Simulation summary

r2SCAN+D3(BJ) predicts that P substituting for N in Ca3GaN (Pm-3m) (1 in 7) (remark: doubtful: the average over energy may be far from the value at the Fermi level itself, and can even change the other way) has a density of states within about 0.4 eV of the Fermi level of 0.638 states/eV per atom.
HSE12s gives the neutral Os vacancy (VOs) in CsCl-type OsSi (32-atom supercell) a density of states within about 0.4 eV of the Fermi level of 0.155 states/eV per atom.
r²SCAN predicts that the point defect V_Te^{0} (site 2 of 8) in WTiMo2Te8 (P1, triclinic) (24 atoms per supercell) has a density of states within about 0.4 eV of the Fermi level of 0.204 states/eV per atom.
SCAN gives CsCl-type YZn a density of states within about 0.4 eV of the Fermi level of 0.795 states/eV per atom.
r²SCAN gives the neutral Zr vacancy (VZr) in ZrTiSi (P31m, no. 157) (27-atom supercell) a density of states within about 0.4 eV of the Fermi level of 0.756 states/eV per atom.
HSE06 predicts that a neutral Os-on-Cl antisite (OsCl) in a sheet of OsO$_{2}$Cl$_{2}$ (20-atom supercell) has a density of states within about 0.4 eV of the Fermi level of 0.360 states/eV per atom.
LDA gives a neutral In-on-Pd antisite (InPd) (site 4 of 5) in MgPd$_{14}$In (P4/mmm, no. 123) (32-atom supercell) a density of states within about 0.4 eV of the Fermi level of 1.123 states/eV per atom.
LDA predicts that TiW$_{2}$Mn (P4/nmm, no. 129) has a density of states within about 0.4 eV of the Fermi level of 0.631 states/eV per atom.
SOGGA gives epsilon-Co$_{3}$N a density of states within about 0.4 eV of the Fermi level of 1.274 states/eV per atom, a spin polarisation near the Fermi level of -49.52 % and a largest spin moment on one atom of 0.945 μB.
optPBE-vdW predicts that Zr$_{4}$Zn$_{2}$In$_{5}$ (P2/m, no. 10) has a density of states within about 0.4 eV of the Fermi level of 0.479 states/eV per atom.
r2SCAN+rVV10+SOC gives Pb substituting for Al (Pb$_\text{Al}$) in MgV$_{4}$AlC$_{2}$ (P-6m2, no. 187) (substituted fraction x = 1/4) a density of states within about 0.4 eV of the Fermi level of 0.631 states/eV per atom.
HSE06 gives Zn substituting for Ga (ZnGa) (site 1 of 4) in La$_{2}$AgGa$_{10}$ (C2/m, no. 12) (substituted fraction x = 1/40) a density of states within about 0.4 eV of the Fermi level of 0.233 states/eV per atom.